crystal	symmetry	case	functional	remark	result
CaBO2(OH)	P21/c, No. 14	CB electrons	r2SCAN + spin-orbit coupling	-	maximum power factor per unit relaxation time (PF/τ) at 300 K 3.1 ×10¹⁰ W/(m K² s); maximum power factor per unit relaxation time (PF/τ) at 600 K 8.5 ×10¹⁰ W/(m K² s); maximum power factor per unit relaxation time (PF/τ) at 900 K 16 ×10¹⁰ W/(m K² s)
YSc3(BO3)4	P-1, No. 2	holes in the valence band	HSE06 + spin-orbit coupling	-	maximum power factor per unit relaxation time (PF/τ) at 300 K 21 ×10¹⁰ W/(m K² s); maximum power factor per unit relaxation time (PF/τ) at 600 K 30 ×10¹⁰ W/(m K² s); maximum power factor per unit relaxation time (PF/τ) at 900 K 31 ×10¹⁰ W/(m K² s)
Ag5(AsO4)F2	Amm2, No. 38	CB electrons	HSE06 + spin-orbit coupling	-	maximum power factor per unit relaxation time (PF/τ) at 300 K 2.5 ×10¹⁰ W/(m K² s); maximum power factor per unit relaxation time (PF/τ) at 600 K 7.1 ×10¹⁰ W/(m K² s); maximum power factor per unit relaxation time (PF/τ) at 900 K 13 ×10¹⁰ W/(m K² s)
Rb3Sb2Br9	P-3m1, No. 164	CB electrons	HSE06 + spin-orbit coupling	-	maximum power factor per unit relaxation time (PF/τ) at 300 K 11 ×10¹⁰ W/(m K² s); maximum power factor per unit relaxation time (PF/τ) at 600 K 20 ×10¹⁰ W/(m K² s); maximum power factor per unit relaxation time (PF/τ) at 900 K 26 ×10¹⁰ W/(m K² s)
Pr2O2Se	P-3m1, No. 164	CB electrons	DFT-HSE06	-	maximum power factor per unit relaxation time (PF/τ) at 300 K 6.4 ×10¹⁰ W/(m K² s); maximum power factor per unit relaxation time (PF/τ) at 600 K 17 ×10¹⁰ W/(m K² s); maximum power factor per unit relaxation time (PF/τ) at 900 K 31 ×10¹⁰ W/(m K² s)
CaTiO3	Imma, No. 74	CB electrons	r2SCAN + spin-orbit coupling	-	maximum power factor per unit relaxation time (PF/τ) at 300 K 23 ×10¹⁰ W/(m K² s); maximum power factor per unit relaxation time (PF/τ) at 600 K 64 ×10¹⁰ W/(m K² s); maximum power factor per unit relaxation time (PF/τ) at 900 K 100 ×10¹⁰ W/(m K² s)
CaCuBi	P63/mmc	electrons	r2SCAN + spin-orbit coupling	The undoped crystal's own electrons and holes change the coefficient by 10 μV/K or more up to 10²⁰ per cm³ at 300 K, up to 10²¹ at 600 K and up to 10²¹ at 900 K, and the second set's often at heavier doping and lower temperature too. Those values hang on the overlap, and on giving electrons and holes the same relaxation time. r2SCAN can close a real gap	maximum power factor per unit relaxation time (PF/τ) at 300 K 13 ×10¹⁰ W/(m K² s); maximum power factor per unit relaxation time (PF/τ) at 600 K 45 ×10¹⁰ W/(m K² s); maximum power factor per unit relaxation time (PF/τ) at 900 K 79 ×10¹⁰ W/(m K² s)
Nb2Se9	P-1, No. 2	holes in the valence band	HSE06 + spin-orbit coupling	-	maximum power factor per unit relaxation time (PF/τ) at 300 K 6.6 ×10¹⁰ W/(m K² s); maximum power factor per unit relaxation time (PF/τ) at 600 K 9.8 ×10¹⁰ W/(m K² s); maximum power factor per unit relaxation time (PF/τ) at 900 K 10 ×10¹⁰ W/(m K² s)
AgGaSnTe4	I-4, No. 82	holes in the valence band	r2SCAN + spin-orbit coupling	The undoped crystal's own electrons and holes change the coefficient by 10 μV/K or more up to 10¹⁹ per cm³ at 900 K, and the second set's often at heavier doping and lower temperature too. Those values hang on the gap, and on giving electrons and holes the same relaxation time. r2SCAN usually makes a gap too narrow. HSE06 gives these bands a gap of 0.96 eV	maximum power factor per unit relaxation time (PF/τ) at 300 K 6.2 ×10¹⁰ W/(m K² s); maximum power factor per unit relaxation time (PF/τ) at 600 K 21 ×10¹⁰ W/(m K² s); maximum power factor per unit relaxation time (PF/τ) at 900 K 35 ×10¹⁰ W/(m K² s)
AgCuCdGeSe4	I-4, No. 82	CB electrons	HSE06 + spin-orbit coupling	-	maximum S²σ/τ at 900 K for abs(S) ≥ 100 μV/K 6.2 ×10¹⁰ W/(m K² s)
Ca3ZnO4	Cmmm, No. 65	CB electrons	r2SCAN + spin-orbit coupling	-	maximum power factor per unit relaxation time (PF/τ) at 300 K 2.5 ×10¹⁰ W/(m K² s); maximum power factor per unit relaxation time (PF/τ) at 600 K 6.8 ×10¹⁰ W/(m K² s); maximum power factor per unit relaxation time (PF/τ) at 900 K 12 ×10¹⁰ W/(m K² s)
Ba3InB9O18	P63/m, No. 176	holes in the valence band	HSE06 + spin-orbit coupling	-	maximum power factor per unit relaxation time (PF/τ) at 300 K 8.7 ×10¹⁰ W/(m K² s); maximum power factor per unit relaxation time (PF/τ) at 600 K 12 ×10¹⁰ W/(m K² s); maximum power factor per unit relaxation time (PF/τ) at 900 K 14 ×10¹⁰ W/(m K² s)
SrAuScTe3	P21/m, No. 11	CB electrons	r2SCAN + spin-orbit coupling	The undoped crystal's own electrons and holes change the coefficient by 10 μV/K or more up to 10¹⁸ per cm³ at 300 K, up to 10¹⁹ at 600 K and up to 10¹⁹ at 900 K, and the second set's often at heavier doping and lower temperature too. Those values, of which some even have their sign reversed, hang on the gap, and on giving electrons and holes the same relaxation time. r2SCAN usually makes a gap too narrow. HSE06 gives these bands a gap of 0.57 eV	maximum power factor per unit relaxation time (PF/τ) at 300 K 3.7 ×10¹⁰ W/(m K² s); maximum power factor per unit relaxation time (PF/τ) at 600 K 10 ×10¹⁰ W/(m K² s); maximum power factor per unit relaxation time (PF/τ) at 900 K 17 ×10¹⁰ W/(m K² s)
CaAu2SnSe4	I222	electrons	r2SCAN + spin-orbit coupling	-	maximum S²σ/τ at 300 K for abs(S) ≥ 100 μV/K 4.1 ×10¹⁰ W/(m K² s)
Cd4TeSe3	P-43m, No. 215	holes in the valence band	HSE06 + spin-orbit coupling	-	maximum power factor per unit relaxation time (PF/τ) at 300 K 6.2 ×10¹⁰ W/(m K² s); maximum power factor per unit relaxation time (PF/τ) at 600 K 19 ×10¹⁰ W/(m K² s); maximum power factor per unit relaxation time (PF/τ) at 900 K 38 ×10¹⁰ W/(m K² s)
CaZnSi	P63/mmc, No. 194	holes in the valence band	r2SCAN + spin-orbit coupling	The undoped crystal's own electrons and holes change the coefficient by 10 μV/K or more up to 10²⁰ per cm³ at 300 K, up to 10²⁰ at 600 K and up to 10²⁰ at 900 K, and the second set's often at heavier doping and lower temperature too. Those values, of which some even have their sign reversed, hang on the overlap, and on giving electrons and holes the same relaxation time. r2SCAN can close a real gap. HSE06 gives these bands no gap	maximum power factor per unit relaxation time (PF/τ) at 300 K 1.8 ×10¹⁰ W/(m K² s); maximum power factor per unit relaxation time (PF/τ) at 600 K 6.5 ×10¹⁰ W/(m K² s); maximum power factor per unit relaxation time (PF/τ) at 900 K 13 ×10¹⁰ W/(m K² s)